Relaxed structures from a DFT study of the reaction O-H* + AlMe3 → O-AlMe2* + CH4 (first ligand exchange) on amorphous Al2O3 with 7.2 OH per nm²

They can include metastable forms and reference structures, such as a clean host or a free molecule. Learned potentials proposed many of the starting structures, and made any amorphous part.

A slab (Al37C2H19O61), relaxed in r2SCAN+rVV10 with the first 52 atoms held:
119
Lattice="10.3634 0 0 -0.0736 10.699 0 0 0 27.5" pbc="T T F"
H 0.559 4.656 6
H 9.607 0.713 6.199
H 5.632 10.403 6.731
O 0.467 5.129 6.829
O 9.748 10.666 6.761
H 9.216 6.821 7.071
O 5.081 10.394 7.52
H 5.85 3.325 7.611
H 1.074 0.032 7.696
O 8.667 6.339 7.703
O 9.895 2.857 7.856
O 7.309 9.059 7.923
O 7.394 1.112 8.008
O 5.21 2.731 8.013
O 2.407 3.369 8.13
Al 9.449 4.684 8.081
Al 1.776 5.05 8.104
O 2.843 6.349 8.106
Al 8.641 10.293 8.097
O 1.708 0.529 8.281
Al 1.059 2.227 8.485
Al 5.694 1.061 8.626
O 7.882 4.029 8.639
O 9.609 8.793 8.656
Al 8.473 2.212 8.85
Al 5.698 9.097 8.78
Al 8.071 7.672 8.858
O 3.776 9.044 9.201
Al 3.864 3.176 9.336
O 0.419 4.942 9.326
O 9.387 0.712 9.424
Al 3.141 7.388 9.432
O 4.031 1.361 9.509
O 6.329 7.542 9.528
Al 2.936 10.63 9.5
O 5.972 10.427 9.972
Al 6.879 4.149 10.114
O 0.801 2.328 10.245
O 5.134 4.168 10.174
Al 10.305 8.272 10.16
O 1.593 7.613 10.329
O 9.011 7.104 10.36
O 7.605 2.534 10.503
O 2.728 4.054 10.619
Al 0.226 0.58 10.739
O 4.096 6.629 10.674
Al 0.954 4.024 10.781
O 1.936 10.629 10.955
O 7.274 5.504 11.122
Al 5.875 6.843 11.183
O 9.971 9.604 11.252
Al 4.009 4.947 11.604
Al 8.888 5.931 11.696
Al 5.936 10.135 11.666
O 10.065 4.556 11.963
Al 8.064 1.798 12.065
Al 1.974 7.266 12.081
O 9.81 1.368 12.207
O 6.35 8.416 12.178
O 7.158 0.396 12.473
O 2.47 5.65 12.572
O 5.224 5.957 12.617
O 4.427 10.525 12.578
O 0.259 7.445 12.68
Al 2.548 10.39 12.684
O 4.513 3.547 12.776
Al 10.065 9.146 12.897
O 2.733 8.53 13.061
O 7.595 3.059 13.176
O 2.316 1.413 13.337
O 8.621 5.943 13.505
O 0.872 10.222 13.545
Al 0.416 1.221 13.714
Al 3.486 2.586 13.835
Al 6 3.28 13.8
Al 9.711 4.385 13.823
Al 7.038 8.508 13.841
O 8.794 8.656 13.988
Al 5.126 0.121 14.239
Al 2.273 5.348 14.313
Al 5.122 6.125 14.318
O 0.326 2.932 14.352
O 5.024 1.861 14.526
O 0.564 5.55 14.549
Al 9.945 7.056 14.468
H 1.253 3.258 14.695
O 2.648 3.747 14.815
O 6.477 7.14 14.788
O 6.538 9.976 14.758
O 9.411 0.941 14.917
O 6.035 4.697 14.91
O 3.48 6.582 14.879
Al 2.816 8.316 14.911
Al 7.63 5.623 15.072
O 3.734 9.94 15.091
O 0.962 8.083 15.224
O 8.643 4.141 15.301
Al 8.012 10.659 15.554
Al 9.111 2.521 15.864
O 8.834 6.74 15.932
H 0.633 8.706 15.885
O 7.529 1.557 16.247
H 8.545 7.583 16.334
H 1.143 0.324 16.652
O 8.542 9.447 16.699
O 3.028 8.438 16.799
H 2.259 1.671 16.886
Al 3.508 10.185 16.898
H 6.897 1.707 16.952
C 2.035 0.645 17.204
O 9.936 2.665 17.351
H 2.625 7.827 17.415
H 0.313 2.104 17.579
H 8.624 9.695 17.622
H 6.022 10.029 17.576
C 5.122 10.515 17.959
H 5.394 0.884 18.099
H 1.761 0.697 18.264
H 4.967 10.118 18.969
